ωB97M-V/SMD//B3LYP-D4 with 12 explicit outer waters plus a DLPNO-CCSD(T) correction found without them run on ligand exchange between [Sb(OH)4]⁻ and C3H4O4 yielding [Sb(C3H2O4)(OH)2(H2O)]⁻ and H2O in aqueous solution, ligand, in any protonation state: malonate (remark: not checked against measurements, and ωB97M-V/SMD's mean absolute error on binding constants is 1.8 log units) finished: log_10 K (25 °C) = 9.4
ωB97M-V/SMD//B3LYP-D4 with 12 explicit outer waters run on formation of [Ti(C6H5O7)(OH)3]²⁻ and 2 H2O from [TiO(OH)4]²⁻ and C6H8O7 in aqueous solution, ligand, in any protonation state: citrate (remark: not checked against measurements, and ωB97M-V/SMD's mean absolute error on binding constants is 1.8 log units) finished: log_10 K (25 °C) = 19.7, standard-state reaction Gibbs free energy (25 °C) = -112.3 kJ/mol
ωB97M-V/SMD//B3LYP-D4 with 12 explicit outer waters run on aqueous equilibrium [Ta(O2)(OH)4(H2O)]⁻ + H2O2 ⇌ [Ta(O2)2(OH)2(H2O)]⁻ + 2 H2O, ligand, in any protonation state: peroxide (remark: not checked against measurements, and ωB97M-V/SMD's mean absolute error on binding constants is 1.8 log units) finished: log_10 K (25 °C) = 5.6, standard-state reaction Gibbs free energy (25 °C) = -32.0 kJ/mol
ωB97M-V/C-PCM//B3LYP-D4 with no outer waters run on the aqueous equilibrium [TiOF4]²⁻ + HF ⇌ [TiF5(OH)]²⁻ (remark: not checked against measurements, and ωB97M-V/SMD's mean absolute error on binding constants is 8.1 log units) finished: log_10 K (25 °C) = 10.0
ωB97M-V/C-PCM//B3LYP-D4 with no outer waters run on the aqueous equilibrium [VO(OH)3] + H2O2 + H2O ⇌ [VO(O2)(OH)(H2O)3], ligand, in any protonation state: peroxide (remark: not checked against measurements, and ωB97M-V/SMD's mean absolute error on binding constants is 8.1 log units) finished: log_10 K (25 °C) = -4.5
ωB97M-V/SMD//B3LYP-D4 with 12 explicit outer waters plus a DLPNO-CCSD(T) correction found without them run on [SnCl(OH)5]2- + Cl- + H+ = [SnCl2(OH)4]2- + H2O (aqueous) (remark: not checked against measurements, and ωB97M-V/SMD's mean absolute error on binding constants is 1.8 log units) finished: log_10 K (25 °C) = 4.6
DLPNO-CCSD(T)/CBS//B3LYP-D4 plus ωB97M-V/SMD solvation with no outer waters run on conversion of [VO(OH)3] to [VO(C2O4)(OH)(H2O)2] by uptake of one C2H2O4 molecule in water, ligand, in any protonation state: oxalate (remark: not checked against measurements, and ωB97M-V/SMD's mean absolute error on binding constants is 8.1 log units; a large T1 diagnostic) finished: log_10 K (25 °C) = 3.3
PBE0-D3(BJ)/SMD//B3LYP-D4 with no outer waters and a literature proton hydration energy run on aqueous equilibrium [CrO2Cl(OH)] + Cl⁻ + H2O + H⁺ ⇌ [CrO2Cl2(H2O)2] (remark: not checked against measurements, and ωB97M-V/SMD's mean absolute error on binding constants is 8.1 log units) finished: log_10 K (25 °C) = -3.6
r2SCAN-D4/SMD//B3LYP-D4 with no outer waters and a literature proton hydration energy run on reaction of [NbO(OH)3(H2O)2] with NO3⁻ and H⁺ in water to give [NbO(NO3)(OH)2(H2O)2] and H2O, ligand, in any protonation state: nitrate (remark: not checked against measurements, and ωB97M-V/SMD's mean absolute error on binding constants is 8.1 log units) finished: log_10 K (25 °C) = 1.5
ωB97M-V/C-PCM//B3LYP-D4 with no outer waters run on formation of [VOF2(H2O)3]⁺ from [VOF(OH)(H2O)3]⁺ and HF in aqueous solution with release of H2O (remark: not checked against measurements, and ωB97M-V/SMD's mean absolute error on binding constants is 8.1 log units) finished: log_10 K (25 °C) = -0.8
LC-ωPBE-D3(BJ)/SMD//B3LYP-D4 with no outer waters run on aqueous equilibrium [MoO3(OH)]⁻ + C2H2O4 ⇌ [MoO2(C2O4)(OH)(H2O)]⁻, ligand, in any protonation state: oxalate (remark: not checked against measurements, and ωB97M-V/SMD's mean absolute error on binding constants is 8.1 log units) finished: log_10 K (25 °C) = 7.3
ωB97M-V/C-PCM//B3LYP-D4 with no outer waters run on ligand exchange between [TeO(OH)5]⁻ and H3PO4 yielding [Te(HPO4)(OH)5]⁻ and H2O in aqueous solution, ligand, in any protonation state: phosphate (remark: not checked against measurements, and ωB97M-V/SMD's mean absolute error on binding constants is 8.1 log units) finished: log_10 K (25 °C) = 8.8
ωB97M-V/SMD//B3LYP-D4 with no outer waters run on reaction [CrO2(OH)2] + HF ⇌ [CrO2F(OH)] + H2O in aqueous solution (remark: not checked against measurements, and ωB97M-V/SMD's mean absolute error on binding constants is 8.1 log units) finished: log_10 K (25 °C) = 1.5, standard-state reaction Gibbs free energy (25 °C) = -8.4 kJ/mol
ωB97M-V/C-PCM//B3LYP-D4 with no outer waters run on reaction [As(OH)3] + H3PO4 ⇌ [As(H2PO4)(OH)2] + H2O in aqueous solution, ligand, in any protonation state: phosphate (remark: not checked against measurements, and ωB97M-V/SMD's mean absolute error on binding constants is 8.1 log units) finished: log_10 K (25 °C) = -1.3
PBE0-D3(BJ)/SMD//B3LYP-D4 with no outer waters run on reaction [WO2F(OH)(H2O)2] + HF ⇌ [WO2F2(H2O)2] + H2O in aqueous solution (remark: not checked against measurements, and ωB97M-V/SMD's mean absolute error on binding constants is 8.1 log units) finished: log_10 K (25 °C) = 4.9
LC-ωPBE-D3(BJ)/SMD//B3LYP-D4 with no outer waters run on ligand exchange between [TeO(OH)5]⁻ and H2O2 yielding [TeO(HO2)(OH)4]⁻ and H2O in aqueous solution, ligand, in any protonation state: peroxide (remark: not checked against measurements, and ωB97M-V/SMD's mean absolute error on binding constants is 8.1 log units) finished: log_10 K (25 °C) = -1.0